Simulation summary

| Formula | Symmetry | Theory | Quadrupole coupling size (Li) [MHz] | Highest NQR line (Li) [MHz] | Field gradient Vzz (Te) [×10²¹ V/m²] | Field gradient's asymmetry (Te) | Field gradient Vzz (I) [×10²¹ V/m²] | Field gradient's asymmetry (I) |
|---|---|---|---|---|---|---|---|---|
| CsLi2TeI | I4mm | r2SCAN+rVV10 | 0.157 | 0.082 | 0.21 | 0.00 | -2.00 | 0.00 |